Computed values

formula & symmetry & method & remark & result \\
\hline
Sr$_{3}$Li$_{4}$Si$_{2}$N$_{6}$ & C2/m & r²SCAN & - & hole mass in the heaviest direction 9.68 mₑ; holes' distance to the next band at their edge 0.69 eV; electrons' least distance to the next band, among the states near their edge 0.89 eV; holes' least distance to the next band, among the states near their edge 0.19 eV; distance from the electrons' edge to the other spin's 0.00 eV; distance from the holes' edge to the other spin's 0.00 eV \\
Cu$_{2}$Li$_{2}$H & R$\bar{3}$m & PBEsol & - & volume 10.0 Å³ per atom \\
dimagnesium nickel tetrahydride & I4$_{1}$/a & r²SCAN & - & energy of formation -0.27 eV per atom \\
Th$_{2}$GeWN$_{6}$ & R3 & r²SCAN & - & density 10.90 g/cm³; cohesive energy 6.31 eV/atom \\
BaNa$_{4}$P$_{2}$ & R$\bar{3}$m & r2SCAN+rVV10 with independent particles and HSE06's gap, where absorption reaches 1 per μm & by direct transitions alone, 0.05 eV above the indirect gap & photon energy at which absorption reaches 1 per μm 1.65 eV \\
AlGaCuIr & Cmme & r²SCAN & - & volume 13.4 Å³ per atom \\
Ra2CuZn & R3m & linear response in PBEsol & - & electron-phonon coupling λ 0.31 \\
Ba2LaTaO6 & C2/m & r²SCAN & - & volume 16.2 Å³ per atom \\